Relaxed structures from a DFT study of the reaction O-H* + Sn(iPr)(NMe2)3 → O-Sn(iPr)(NMe2)2* + HNMe2 (first ligand exchange) on α-cristobalite SiO2(101) with 4.9 single silanols per nm²

They can include metastable forms, forms that only their symmetry keeps from distorting, and reference structures, such as a clean host or a free molecule. Many lattices were held, and may come from another functional. Learned potentials proposed many of the starting structures, and made any amorphous part.

A slab (9 C, 41 H, 3 N, 64 O, 32 Si and 1 Sn atoms), relaxed in r2SCAN+rVV10 with the first 40 atoms held:
150
Lattice="12.8567 0 0 -2.0524 12.6918 0 0 0 27.5" pbc="T T F"
H 7.08 2.814 6
H 3.353 5.987 6
H -0.375 9.16 6
H 8.755 12.333 6
H 1.73 0.184 6.474
H 10.859 3.357 6.474
H 7.132 6.53 6.474
H 3.405 9.703 6.474
O 5.86 1.102 7.332
O 2.133 4.275 7.332
O 11.262 7.448 7.332
O 7.535 10.621 7.332
Si 6.589 2.542 7.355
Si 2.862 5.715 7.355
Si -0.866 8.888 7.355
Si 8.264 12.061 7.355
Si 2.254 0.295 7.843
O 9.267 0.518 7.773
Si 11.383 3.467 7.843
O 5.539 3.691 7.773
Si 7.656 6.64 7.843
O 1.812 6.864 7.773
Si 3.929 9.813 7.843
O 10.941 10.037 7.773
O 0 2.816 7.898
O 9.129 5.989 7.898
O 5.402 9.162 7.898
O 1.675 12.335 7.898
Si 5.232 0.017 8.345
O 2.383 1.84 8.29
Si 1.505 3.19 8.345
O 11.512 5.013 8.29
Si 10.634 6.363 8.345
O 7.785 8.186 8.29
Si 6.907 9.536 8.345
O 4.058 11.358 8.29
O 7.806 2.577 8.414
O 4.078 5.75 8.414
O 0.351 8.923 8.414
O 9.481 12.096 8.414
Si 9.107 1.722 8.848
Si 10.776 11.238 8.85
O 10.407 2.681 8.864
Si 5.377 4.887 8.855
O 6.679 5.847 8.868
Si 1.654 8.072 8.868
O 2.963 9.015 8.862
O -0.778 12.193 8.866
O 5.281 0.685 9.8
O 1.518 3.818 9.835
O 10.646 7.005 9.826
O 6.923 10.144 9.838
O 8.937 1.152 10.35
O 5.182 4.279 10.343
O 10.524 10.662 10.337
O 1.482 7.582 10.406
O 1.723 11.694 11.138
Si 4.546 0.419 11.207
O 9.101 5.402 11.231
O -0.039 2.241 11.267
Si 0.835 3.609 11.277
Si 9.936 6.791 11.251
O 5.416 8.571 11.332
Si 6.211 9.984 11.273
O 3.516 1.643 11.46
O 5.233 11.238 11.512
O -0.12 4.876 11.594
O 8.941 8.026 11.57
Si 9.349 1.406 11.892
Si 5.583 4.503 11.896
Si 11.033 10.903 11.856
Si 1.875 7.856 11.964
O -0.361 10.293 12.056
O 10.803 0.8 12.246
O 9.464 2.983 12.237
O 7.072 3.958 12.218
O 5.645 6.081 12.218
O -1.732 12.478 12.201
O 5.697 0.493 12.344
O 3.329 7.23 12.307
Si 12.366 1.162 12.396
O 1.971 3.549 12.43
Si 8.623 4.352 12.377
O 11.073 6.781 12.403
Si 4.907 7.498 12.441
O 1.97 9.402 12.397
O 7.377 10.01 12.413
Si 1.147 10.825 12.416
Si 3.297 2.645 12.712
Si -0.416 5.979 12.741
Si 8.71 9.147 12.714
Si 4.954 12.304 12.711
O 8.266 0.653 12.822
O 4.547 3.684 12.838
O 9.975 10.142 12.839
O 0.793 7.039 12.869
O 1.272 11.697 13.73
O 8.903 5.04 13.838
H 3.143 0.767 13.931
O -0.188 1.786 13.877
O 5.294 8.042 13.936
O 3.029 1.755 14.046
H 0.746 1.742 14.138
H 9.834 5.024 14.112
H 6.249 8.033 14.111
O 8.375 8.394 14.138
O 4.756 11.509 14.072
O -0.755 5.222 14.152
H 8.752 7.51 14.245
H -0.36 4.351 14.283
H 6.096 1.53 14.733
H 7.455 12.253 14.736
H 3.523 9.352 14.848
H 2.198 11.362 14.868
H 6.242 10.295 14.97
H 8.564 1.764 15.099
H 1.8 9.151 15.219
H 8.543 11.007 15.39
H 7.701 3.252 15.466
C 2.751 9.543 15.593
C 7.656 11.615 15.598
C 6.491 1.496 15.757
C 7.839 2.211 15.781
N 2.622 11.002 15.811
N 6.484 10.752 15.852
Sn 4.537 12.026 16.052
H 0.625 10.897 16.442
H 4.47 1.751 16.548
H 5.429 3.223 16.47
H 3.001 9.029 16.524
H 7.848 12.234 16.478
H 7.644 9.167 16.625
C 5.478 2.149 16.69
H 8.278 2.234 16.784
C 1.573 11.31 16.8
C 6.754 9.747 16.886
H 1.465 12.392 16.894
H 5.899 9.075 16.975
H 5.751 2.037 17.744
H 6.91 10.248 17.842
H 1.813 10.893 17.778
N 4.549 11.766 18.112
H 7.712 0.851 18.302
H 3.683 9.851 18.26
C 4.217 10.583 18.868
C 5.397 12.651 18.877
H 6.342 12.175 19.202
H 5.105 10.075 19.284
H 3.569 10.834 19.725
H 6.939 0.301 19.793

A slab (9 C, 41 H, 3 N, 64 O, 32 Si and 1 Sn atoms), relaxed in r2SCAN+rVV10 with the first 40 atoms held:
150
Lattice="12.8567 0 0 -2.0524 12.6918 0 0 0 27.5" pbc="T T F"
H 7.08 2.814 6
H 3.353 5.987 6
H -0.375 9.16 6
H 8.755 12.333 6
H 1.73 0.184 6.474
H 10.859 3.357 6.474
H 7.132 6.53 6.474
H 3.405 9.703 6.474
O 5.86 1.102 7.332
O 2.133 4.275 7.332
O 11.262 7.448 7.332
O 7.535 10.621 7.332
Si 6.589 2.542 7.355
Si 2.862 5.715 7.355
Si -0.866 8.888 7.355
Si 8.264 12.061 7.355
Si 2.254 0.295 7.843
O 9.267 0.518 7.773
Si 11.383 3.467 7.843
O 5.539 3.691 7.773
Si 7.656 6.64 7.843
O 1.812 6.864 7.773
Si 3.929 9.813 7.843
O 10.941 10.037 7.773
O 0 2.816 7.898
O 9.129 5.989 7.898
O 5.402 9.162 7.898
O 1.675 12.335 7.898
Si 5.232 0.017 8.345
O 2.383 1.84 8.29
Si 1.505 3.19 8.345
O 11.512 5.013 8.29
Si 10.634 6.363 8.345
O 7.785 8.186 8.29
Si 6.907 9.536 8.345
O 4.058 11.358 8.29
O 7.806 2.577 8.414
O 4.078 5.75 8.414
O 0.351 8.923 8.414
O 9.481 12.096 8.414
Si 9.106 1.721 8.851
O 10.407 2.679 8.863
Si 5.377 4.887 8.853
O 6.678 5.847 8.867
Si 1.654 8.07 8.864
O 2.959 9.019 8.863
Si 10.777 11.239 8.851
O -0.776 12.192 8.867
O 5.267 0.679 9.805
O 1.521 3.829 9.828
O 10.652 7.005 9.825
O 6.912 10.154 9.835
O 5.184 4.274 10.338
O 10.536 10.67 10.343
O 8.93 1.153 10.351
O 1.489 7.551 10.392
Si 4.563 0.432 11.229
O 0.006 2.214 11.248
O 9.126 5.39 11.235
O 1.72 11.711 11.186
Si 0.838 3.607 11.268
Si 9.949 6.786 11.253
O 5.411 8.582 11.323
Si 6.212 9.993 11.279
O 3.526 1.648 11.499
O 5.236 11.242 11.545
O -0.145 4.85 11.589
O 8.949 8.016 11.568
Si 9.359 1.394 11.893
Si 5.612 4.511 11.882
Si 1.897 7.802 11.947
Si 11.035 10.897 11.867
O -0.354 10.282 12.065
O 10.824 0.787 12.203
O 9.487 2.971 12.241
O 7.092 3.944 12.19
O 5.695 6.091 12.188
O -1.711 12.467 12.235
O 3.356 7.191 12.285
O 5.711 0.5 12.358
Si 12.38 1.156 12.386
O 1.983 3.586 12.414
Si 8.641 4.337 12.376
O 11.091 6.785 12.401
Si 4.93 7.491 12.425
O 1.991 9.358 12.358
O 7.388 10.001 12.405
Si 1.166 10.76 12.394
Si 3.308 2.695 12.714
Si -0.415 5.957 12.741
Si 8.713 9.133 12.717
O 8.288 0.645 12.833
O 4.564 3.719 12.834
O 9.984 10.123 12.841
Si 4.966 12.305 12.758
O 0.817 6.996 12.857
O 8.899 5.025 13.84
O 1.298 11.584 13.763
O -0.202 1.82 13.855
O 5.314 8.025 13.923
H 3.174 0.89 14.019
H 0.723 1.784 14.145
O 3.015 1.854 14.081
H 9.819 4.991 14.142
H 6.267 7.992 14.108
O 8.372 8.371 14.133
O 4.744 11.537 14.119
O -0.752 5.209 14.154
H 8.76 7.493 14.246
H -0.384 4.326 14.28
H 1.919 11.269 14.629
H 5.833 1.372 14.842
H 3.44 9.203 14.861
H 5.942 10.061 15.047
H 7.239 11.979 14.982
H 8.314 1.598 15.148
H 1.712 8.986 15.185
H 7.458 3.097 15.494
C 2.651 9.385 15.593
H 8.249 10.67 15.643
C 7.601 2.063 15.832
N 2.51 10.826 15.835
C 7.368 11.295 15.822
C 6.255 1.345 15.855
N 6.158 10.462 15.962
Sn 4.318 11.874 16.145
H 0.484 10.754 16.369
H 2.875 8.822 16.51
H 5.198 3.073 16.586
H 4.261 1.591 16.717
H 7.219 8.796 16.714
H 7.519 11.865 16.743
C 5.269 2.002 16.813
H 8.059 2.112 16.825
C 1.435 11.097 16.796
H 5.457 8.762 16.979
C 6.34 9.402 16.958
H 1.355 12.17 16.981
H 1.582 10.594 17.758
H 5.578 1.903 17.858
H 6.475 9.856 17.94
N 4.393 11.69 18.217
H 7.55 0.775 18.408
H 3.503 9.79 18.356
C 3.994 10.537 18.984
C 5.193 12.6 19.001
H 6.114 12.131 19.398
H 4.845 10.036 19.48
H 3.283 10.813 19.784
H 6.686 0.289 19.872

A slab (9 C, 41 H, 3 N, 64 O, 32 Si and 1 Sn atoms), relaxed in r2SCAN+rVV10 with the first 40 atoms held:
150
Lattice="12.8567 0 0 -2.0524 12.6918 0 0 0 27.5" pbc="T T F"
H 7.08 2.814 6
H 3.353 5.987 6
H -0.375 9.16 6
H 8.755 12.333 6
H 1.73 0.184 6.474
H 10.859 3.357 6.474
H 7.132 6.53 6.474
H 3.405 9.703 6.474
O 5.86 1.102 7.332
O 2.133 4.275 7.332
O 11.262 7.448 7.332
O 7.535 10.621 7.332
Si 6.589 2.542 7.355
Si 2.862 5.715 7.355
Si -0.866 8.888 7.355
Si 8.264 12.061 7.355
Si 2.254 0.295 7.843
O 9.267 0.518 7.773
Si 11.383 3.467 7.843
O 5.539 3.691 7.773
Si 7.656 6.64 7.843
O 1.812 6.864 7.773
Si 3.929 9.813 7.843
O 10.941 10.037 7.773
O 0 2.816 7.898
O 9.129 5.989 7.898
O 5.402 9.162 7.898
O 1.675 12.335 7.898
Si 5.232 0.017 8.345
O 2.383 1.84 8.29
Si 1.505 3.19 8.345
O 11.512 5.013 8.29
Si 10.634 6.363 8.345
O 7.785 8.186 8.29
Si 6.907 9.536 8.345
O 4.058 11.358 8.29
O 7.806 2.577 8.414
O 4.078 5.75 8.414
O 0.351 8.923 8.414
O 9.481 12.096 8.414
Si 10.777 11.239 8.849
Si 9.109 1.721 8.852
O 10.408 2.68 8.864
Si 5.375 4.89 8.863
O 6.681 5.844 8.866
Si 1.65 8.065 8.853
O 2.956 9.017 8.867
O -0.774 12.19 8.866
O 5.231 0.645 9.839
O 1.527 3.868 9.799
O 10.665 7.002 9.825
O 6.954 10.156 9.829
O 10.541 10.668 10.342
O 8.946 1.153 10.356
O 5.176 4.334 10.372
O 1.444 7.494 10.353
O 0.129 2.141 11.19
Si 0.872 3.585 11.236
O 9.179 5.339 11.214
O 5.479 8.487 11.241
O 1.734 11.67 11.241
Si 4.593 0.386 11.306
Si 9.982 6.746 11.257
Si 6.27 9.905 11.261
O -0.187 4.759 11.579
O 8.969 7.956 11.593
O 5.258 11.122 11.559
O 3.593 1.592 11.7
Si 9.416 1.375 11.892
Si 5.636 4.518 11.919
Si 1.906 7.691 11.892
Si 11.051 10.855 11.865
O -0.344 10.208 12.044
O 7.12 3.924 12.149
O 3.382 7.083 12.131
O 10.898 0.796 12.164
O 9.506 2.942 12.277
O 2.048 3.646 12.329
O 5.75 6.084 12.32
O 2.019 9.246 12.307
O -1.67 12.415 12.271
O 5.782 0.362 12.409
Si 12.461 1.137 12.359
Si 8.664 4.314 12.369
O 11.13 6.744 12.399
Si 4.923 7.468 12.38
O 7.417 9.921 12.403
Si 1.186 10.638 12.372
Si -0.402 5.873 12.735
Si 8.746 9.068 12.749
Si 5.079 12.224 12.737
O 8.365 0.576 12.821
Si 3.309 2.742 12.816
O 0.861 6.88 12.833
O 10.007 10.078 12.837
O 4.613 3.718 12.886
O -0.104 1.859 13.794
O 8.895 5.032 13.821
O 5.1 8.195 13.839
O 1.362 11.334 13.807
H 0.845 1.915 14.036
O -0.732 5.13 14.15
H 4.823 10.51 14.136
O 2.789 2.153 14.215
H -0.413 4.222 14.241
H 9.804 4.989 14.154
H 8.689 7.397 14.234
H 6.009 8.222 14.174
O 8.441 8.329 14.172
O 4.983 11.462 14.169
H 1.856 10.833 14.577
H -1.093 12.119 14.887
H 3.225 1.553 14.954
H 5.398 0.04 15.151
H 0.478 9.052 15.269
H 5.506 1.793 15.358
H 2.03 8.232 15.472
H 11.273 9.768 15.467
H 9.812 10.718 15.671
C 5.223 0.853 15.853
C 1.355 8.973 15.917
C -1.255 11.881 15.943
N 2.042 10.268 16
C 10.828 10.572 16.056
H 11.922 0.451 16.176
N 3.81 0.908 16.231
H 3.915 9.356 16.241
H 0.573 1.303 16.475
C 0.063 0.346 16.617
H 5.89 0.725 16.719
C 3.299 10.121 16.733
H 3.861 11.056 16.729
Sn 0.775 11.807 16.698
H 3.811 2.938 16.769
H 1.037 8.59 16.899
H 10.737 10.227 17.09
C 3.587 1.965 17.224
H 2.544 1.977 17.551
H 12.795 0.183 17.692
H 3.142 9.803 17.775
H 4.22 1.848 18.113
N 0.842 11.729 18.726
H 2.864 12.293 18.801
H -1.161 11.146 18.968
C 2.041 12.029 19.471
C -0.277 11.38 19.567
H 2.374 11.171 20.078
H 3.945 0.186 20.161
H -0.061 10.498 20.192
H -0.55 12.203 20.25

A slab (9 C, 41 H, 3 N, 64 O, 32 Si and 1 Sn atoms), relaxed in r2SCAN+rVV10 with the first 40 atoms held:
150
Lattice="12.8567 0 0 -2.0524 12.6918 0 0 0 27.5" pbc="T T F"
H 7.08 2.814 6
H 3.353 5.987 6
H -0.375 9.16 6
H 8.755 12.333 6
H 1.73 0.184 6.474
H 10.859 3.357 6.474
H 7.132 6.53 6.474
H 3.405 9.703 6.474
O 5.86 1.102 7.332
O 2.133 4.275 7.332
O 11.262 7.448 7.332
O 7.535 10.621 7.332
Si 6.589 2.542 7.355
Si 2.862 5.715 7.355
Si -0.866 8.888 7.355
Si 8.264 12.061 7.355
Si 2.254 0.295 7.843
O 9.267 0.518 7.773
Si 11.383 3.467 7.843
O 5.539 3.691 7.773
Si 7.656 6.64 7.843
O 1.812 6.864 7.773
Si 3.929 9.813 7.843
O 10.941 10.037 7.773
O 0 2.816 7.898
O 9.129 5.989 7.898
O 5.402 9.162 7.898
O 1.675 12.335 7.898
Si 5.232 0.017 8.345
O 2.383 1.84 8.29
Si 1.505 3.19 8.345
O 11.512 5.013 8.29
Si 10.634 6.363 8.345
O 7.785 8.186 8.29
Si 6.907 9.536 8.345
O 4.058 11.358 8.29
O 7.806 2.577 8.414
O 4.078 5.75 8.414
O 0.351 8.923 8.414
O 9.481 12.096 8.414
Si 10.777 11.239 8.849
Si 9.109 1.721 8.852
O 10.408 2.68 8.864
Si 5.376 4.89 8.862
O 6.681 5.845 8.866
Si 1.65 8.066 8.853
O 2.956 9.018 8.867
O -0.774 12.19 8.867
O 5.232 0.641 9.84
O 1.523 3.866 9.801
O 10.667 7.003 9.825
O 6.954 10.159 9.827
O 10.539 10.666 10.341
O 8.949 1.154 10.357
O 5.178 4.334 10.372
O 1.447 7.496 10.354
O 0.128 2.145 11.205
Si 0.873 3.587 11.241
O 9.182 5.34 11.216
O 5.475 8.494 11.236
Si 4.593 0.393 11.309
Si 9.983 6.748 11.256
Si 6.268 9.911 11.258
O 1.729 11.68 11.258
O -0.185 4.763 11.584
O 8.966 7.957 11.59
O 5.257 11.128 11.557
O 3.596 1.605 11.691
Si 9.417 1.376 11.893
Si 5.637 4.522 11.918
Si 1.908 7.696 11.892
Si 11.049 10.854 11.864
O -0.346 10.204 12.039
O 3.384 7.09 12.136
O 10.898 0.795 12.17
O 7.121 3.929 12.151
O 9.507 2.943 12.278
O 2.05 3.653 12.332
O 5.753 6.09 12.315
O 2.021 9.251 12.309
O -1.67 12.413 12.267
O 5.781 0.37 12.412
Si 12.461 1.135 12.369
Si 8.666 4.316 12.37
O 11.13 6.749 12.399
Si 4.927 7.474 12.377
O 7.414 9.924 12.401
Si 1.18 10.638 12.377
Si -0.402 5.88 12.736
Si 8.742 9.069 12.746
Si 5.076 12.229 12.737
O 8.364 0.579 12.822
Si 3.312 2.747 12.815
O 0.862 6.887 12.833
O 10.005 10.076 12.835
O 4.614 3.726 12.886
O -0.103 1.844 13.81
O 8.899 5.032 13.823
O 5.118 8.202 13.834
O 1.34 11.333 13.817
H 0.846 1.903 14.049
H 4.872 10.5 14.123
O 2.801 2.146 14.211
H 9.809 4.987 14.153
O -0.731 5.146 14.157
H 8.694 7.401 14.236
H 6.028 8.211 14.167
O 8.429 8.327 14.166
O 4.971 11.46 14.165
H -0.401 4.243 14.259
H 1.782 10.844 14.601
H -1.13 12.259 14.942
H 3.24 1.543 14.95
H 3.35 12.659 15.237
H 1.978 8.303 15.328
H 0.388 9.07 15.32
H 5.564 1.719 15.412
H -1.573 9.872 15.376
H 9.815 10.758 15.746
C 5.23 0.801 15.916
C 1.307 8.957 15.899
H 3.894 9.468 16.027
C 10.86 10.619 16.05
C -1.264 11.953 15.983
N 1.955 10.258 16.093
N 3.805 0.919 16.236
H 11.88 0.447 16.339
H 0.507 1.324 16.686
H 3.98 2.949 16.736
C 3.278 10.086 16.693
C 0.032 0.341 16.754
H 5.856 0.67 16.811
H 1.064 8.443 16.84
H 3.78 11.046 16.819
Sn 0.75 11.828 16.769
H 10.852 10.208 17.065
C 3.598 2.021 17.18
H 2.533 2.167 17.377
H 3.242 9.579 17.667
H 12.786 0.075 17.812
H 4.113 1.865 18.138
H 1.396 9.67 18.807
N 0.658 11.636 18.8
H 1.872 0.841 19.167
C 1.241 10.508 19.49
C 2.362 0.022 19.698
H 2.211 10.741 19.964
H 3.238 0.442 20.223
H 0.567 10.158 20.287
H -0.391 12.361 20.472

A slab (9 C, 41 H, 3 N, 64 O, 32 Si and 1 Sn atoms), relaxed in r2SCAN+rVV10 with the first 40 atoms held:
150
Lattice="12.8567 0 0 -2.0524 12.6918 0 0 0 27.5" pbc="T T F"
H 7.08 2.814 6
H 3.353 5.987 6
H -0.375 9.16 6
H 8.755 12.333 6
H 1.73 0.184 6.474
H 10.859 3.357 6.474
H 7.132 6.53 6.474
H 3.405 9.703 6.474
O 5.86 1.102 7.332
O 2.133 4.275 7.332
O 11.262 7.448 7.332
O 7.535 10.621 7.332
Si 6.589 2.542 7.355
Si 2.862 5.715 7.355
Si -0.866 8.888 7.355
Si 8.264 12.061 7.355
Si 2.254 0.294 7.843
O 9.266 0.518 7.774
Si 11.383 3.467 7.843
O 5.539 3.691 7.774
Si 7.656 6.64 7.843
O 1.812 6.864 7.774
Si 3.929 9.813 7.843
O 10.942 10.037 7.774
O 0 2.816 7.898
O 9.129 5.989 7.898
O 5.402 9.162 7.898
O 1.675 12.335 7.898
Si 5.232 0.017 8.345
O 2.383 1.84 8.29
Si 1.505 3.19 8.345
O 11.512 5.013 8.29
Si 10.634 6.363 8.345
O 7.785 8.186 8.29
Si 6.907 9.536 8.345
O 4.058 11.358 8.29
O 7.806 2.577 8.414
O 4.078 5.75 8.414
O 0.351 8.923 8.414
O 9.48 12.096 8.414
Si 9.109 1.722 8.85
O 10.409 2.679 8.865
Si 5.376 4.889 8.856
O 6.679 5.846 8.867
Si 1.65 8.065 8.856
O 2.956 9.017 8.868
Si 10.776 11.239 8.85
O -0.773 12.189 8.868
O 5.231 0.646 9.838
O 1.543 3.871 9.799
O 10.675 7.008 9.823
O 6.936 10.145 9.837
O 5.185 4.29 10.348
O 10.525 10.68 10.344
O 8.947 1.158 10.355
O 1.446 7.5 10.359
O 0.158 2.13 11.176
Si 0.887 3.579 11.232
O 9.176 5.361 11.209
Si 4.617 0.387 11.312
Si 9.995 6.759 11.258
O 5.473 8.541 11.332
Si 6.286 9.944 11.298
O 1.798 11.653 11.286
O -0.179 4.742 11.58
O 8.996 7.974 11.604
O 5.319 11.194 11.599
O 3.58 1.572 11.698
Si 9.438 1.396 11.88
Si 5.663 4.507 11.882
Si 1.92 7.677 11.899
Si 11.073 10.857 11.856
O -0.32 10.201 11.969
O 10.914 0.793 12.137
O 7.143 3.905 12.132
O 3.393 7.054 12.116
O 9.557 2.968 12.245
O 5.775 6.077 12.229
Si 12.474 1.129 12.34
O 2.059 3.639 12.335
O 2.018 9.223 12.349
O -1.644 12.416 12.272
O 5.806 0.439 12.408
Si 8.682 4.319 12.352
O 11.144 6.73 12.399
Si 4.932 7.446 12.401
O 7.461 9.947 12.415
Si 1.193 10.619 12.383
Si -0.391 5.858 12.735
O 8.388 0.645 12.843
Si 3.338 2.749 12.785
O 0.877 6.857 12.839
Si 8.783 9.086 12.765
Si 5.092 12.288 12.774
O 4.639 3.715 12.861
O 10.052 10.086 12.854
O -0.114 1.878 13.774
O 8.9 5.018 13.817
O 1.277 11.341 13.814
O 5.081 8.004 13.918
H 0.833 1.956 13.999
H 9.817 5.007 14.13
O -0.713 5.104 14.15
O 2.842 2.196 14.222
H -0.457 4.172 14.191
H 8.652 7.395 14.216
O 8.507 8.349 14.192
H 5.929 8.394 14.162
O 4.953 11.503 14.165
H 1.468 10.828 14.669
H 3.173 1.477 14.817
H 4.499 11.919 14.955
H 2.676 8.541 15.173
H 7.155 1.46 15.425
H 3.789 9.879 15.379
H 5.401 1.665 15.502
H -0.424 12.018 15.493
H 0.954 0.914 15.856
H 0.401 8.696 15.911
C 2.984 9.33 15.868
C 6.274 1.33 16.068
N 1.838 10.208 16.137
C 1.601 0.12 16.242
N 4.088 12.609 16.432
N 2.95 0.656 16.461
H 6.146 12.203 16.535
C 0.714 9.433 16.662
H 2.32 2.634 16.773
H 3.367 8.837 16.775
H 6.403 1.987 16.942
H -0.144 10.077 16.871
Sn 2.266 11.963 17.151
C 5.258 12.141 17.175
H -0.926 12.436 17.164
C 2.886 1.855 17.3
H 3.89 2.25 17.485
H 5.137 11.091 17.46
H 0.969 8.879 17.579
H 7.508 0.039 18.083
H 2.395 1.683 18.271
C 2.252 11.728 19.329
H 0.387 10.576 19.391
H 2.871 10.84 19.51
H 0.173 12.314 19.623
H 5.955 0.438 19.672
C 0.835 11.468 19.834
H 4.349 1.15 19.855
C 4.937 0.242 20.017
H 0.841 11.33 20.923
H 4.983 0.078 21.102

A slab (7 C, 34 H, 2 N, 64 O, 32 Si and 1 Sn atoms), relaxed in r2SCAN+rVV10 with the first 40 atoms held:
140
Lattice="12.8567 0 0 -2.0524 12.6918 0 0 0 27.5" pbc="T T F"
H 7.08 2.814 6
H 3.353 5.987 6
H -0.375 9.16 6
H 8.755 12.333 6
H 1.73 0.184 6.474
H 10.859 3.357 6.474
H 7.132 6.53 6.474
H 3.405 9.703 6.474
O 5.86 1.102 7.332
O 2.133 4.275 7.332
O 11.262 7.448 7.332
O 7.535 10.621 7.332
Si 6.589 2.542 7.355
Si 2.862 5.715 7.355
Si -0.866 8.888 7.355
Si 8.264 12.061 7.355
Si 2.254 0.295 7.843
O 9.267 0.518 7.773
Si 11.383 3.467 7.843
O 5.539 3.691 7.773
Si 7.656 6.64 7.843
O 1.812 6.864 7.773
Si 3.929 9.813 7.843
O 10.941 10.037 7.773
O 0 2.816 7.898
O 9.129 5.989 7.898
O 5.402 9.162 7.898
O 1.675 12.335 7.898
Si 5.232 0.017 8.345
O 2.383 1.84 8.29
Si 1.505 3.19 8.345
O 11.512 5.013 8.29
Si 10.634 6.363 8.345
O 7.785 8.186 8.29
Si 6.907 9.536 8.345
O 4.058 11.358 8.29
O 7.806 2.577 8.414
O 4.078 5.75 8.414
O 0.351 8.923 8.414
O 9.481 12.096 8.414
Si 10.776 11.239 8.846
Si 9.108 1.721 8.853
O 10.408 2.679 8.863
Si 5.376 4.888 8.854
O 6.679 5.845 8.867
Si 1.652 8.066 8.856
O 2.956 9.019 8.866
O -0.774 12.189 8.868
O 5.242 0.651 9.837
O 1.525 3.861 9.804
O 10.674 7.003 9.825
O 6.93 10.167 9.828
O 5.177 4.287 10.344
O 10.527 10.655 10.33
O 8.946 1.151 10.355
O 1.469 7.502 10.363
O 0.124 2.147 11.21
Si 0.876 3.584 11.245
O 9.207 5.33 11.214
O 1.76 11.652 11.212
Si 4.602 0.376 11.298
Si 9.997 6.743 11.259
O 5.49 8.499 11.252
Si 6.269 9.921 11.277
O -0.169 4.766 11.598
O 8.977 7.946 11.599
O 5.26 11.127 11.618
O 3.584 1.573 11.687
Si 11.056 10.844 11.844
Si 9.42 1.364 11.891
Si 5.658 4.492 11.877
Si 1.933 7.703 11.902
O -0.336 10.193 11.998
O 7.142 3.898 12.113
O 10.9 0.771 12.153
O 5.773 6.061 12.228
O 3.406 7.098 12.162
O -1.658 12.406 12.237
O 9.532 2.932 12.276
O 2.058 3.636 12.337
O 2.021 9.258 12.328
O 5.767 0.359 12.422
Si 12.458 1.119 12.359
Si 8.68 4.298 12.356
O 11.148 6.753 12.4
Si 4.965 7.449 12.377
O 7.442 9.928 12.394
Si 1.182 10.646 12.35
Si -0.384 5.889 12.745
Si 8.761 9.068 12.747
O 8.367 0.583 12.826
Si 3.331 2.739 12.791
O 0.881 6.893 12.84
O 10.031 10.069 12.836
Si 5.071 12.235 12.792
O 4.637 3.705 12.857
O 1.301 11.404 13.75
O -0.115 1.809 13.812
O 8.885 5.019 13.813
O 5.21 8.076 13.856
H 0.828 1.865 14.06
H 6.123 8.295 14.092
O 2.844 2.164 14.217
H 9.79 4.98 14.155
O -0.715 5.161 14.169
H 8.664 7.391 14.219
O 8.461 8.335 14.175
H -0.385 4.26 14.278
O 5.006 11.579 14.259
H 4.305 10.957 14.576
H -0.642 9.303 14.655
H -1.404 11.856 14.669
H 3.321 1.505 14.821
H 2.167 8.585 14.906
H 5.9 0.632 15.21
H 3.729 8.174 15.608
C -0.769 9.333 15.743
Sn 1.484 11.368 15.711
H 5.338 2.225 15.755
C 2.82 8.76 15.766
C -1.509 11.744 15.75
H 11.046 9.049 15.94
N 3.169 10.184 15.861
H 10.324 11.397 15.938
C 5.354 1.153 15.995
N 3.976 0.661 16.092
H 0.642 0.045 16.196
H -0.121 8.572 16.184
C -0.513 10.731 16.304
H 2.316 8.386 16.671
H 5.904 1.033 16.939
H 4.978 9.856 16.858
C 4.047 10.416 17.007
H 3.248 2.341 17.12
H 4.309 11.473 17.081
C 3.303 1.253 17.248
H 2.28 0.879 17.341
H -0.549 10.711 17.398
H 3.612 10.086 17.964
H 3.832 1.053 18.192
